When In<sub>3</sub>Se in I4/mmm is calculated with r²SCAN+SOC, the electronic DOS in a window of about ±0.2 eV centered on the Fermi energy is 0.314 states/eV per atom.
We ran BLYP on Zr<sub>3</sub>In in P6<sub>3</sub>/mmc (keeping the Ti<sub>3</sub>In lattice) and found that its electronic DOS in a window of about ±0.2 eV centered on the Fermi energy is 0.797 states/eV per atom.
We ran rev-vdW-DF2 on HfTaS3Te in #156 (remark: doubtful) and found that its electronic DOS in a window of about ±0.2 eV centered on the Fermi energy is 0.535 states/eV per atom.
We ran DFT (PBEsol) on CoPt<sub>2</sub>Cu<sub>2</sub>Al in Fmm2 (at 3 GPa) and found that its electronic DOS in a window of about ±0.2 eV centered on the Fermi energy is 0.830 states/eV per atom, its spin polarization near E<sub>F</sub> is -30.17 % and its largest single-site spin moment (m<sub>max</sub>) is 1.114 μB.
When Sc4AuAg2Al in R-3m is calculated with r²SCAN+SOC, the electronic DOS in a window of about ±0.2 eV centered on the Fermi energy is 0.698 states/eV per atom.
When Mn<sub>2</sub>Al in P-62m is calculated with DFT (PBEsol), the electronic DOS in a window of about ±0.2 eV centered on the Fermi energy is 1.390 states/eV per atom, the spin polarization near E<sub>F</sub> is 54.34 % and the largest single-site spin moment (m<sub>max</sub>) is 1.430 μB.
When PdZn<sub>4</sub> in Immm is calculated with r2SCAN meta-GGA, the electronic DOS in a window of about ±0.2 eV centered on the Fermi energy is 0.278 states/eV per atom.
When Zr<sub>4</sub>Cu in C2/m (keeping the Zr<sub>4</sub>Ag lattice) is calculated with r2SCAN meta-GGA, the electronic DOS in a window of about ±0.2 eV centered on the Fermi energy is 1.119 states/eV per atom.
We ran TM on ZrAg3 in Pm-3m and found that its electronic DOS in a window of about ±0.2 eV centered on the Fermi energy is 1.442 states/eV per atom and its mean carrier speed at the Fermi energy is 2.573 10⁵ m/s.
We ran revTPSS on In<sub>2</sub>Au<sub>2</sub>Sn<sub>3</sub> in I4/mmm and found that its electronic DOS in a window of about ±0.2 eV centered on the Fermi energy is 0.416 states/eV per atom.
We ran N12 on SrCuS2 in Cmcm and found that its electronic DOS in a window of about ±0.2 eV centered on the Fermi energy is 0.153 states/eV per atom.
When MgCo<sub>2</sub>Si in Fm-3m is calculated with DFT (PBEsol), the electronic DOS in a window of about ±0.2 eV centered on the Fermi energy is 0.540 states/eV per atom and the mean carrier speed at the Fermi energy is 2.749 10⁵ m/s.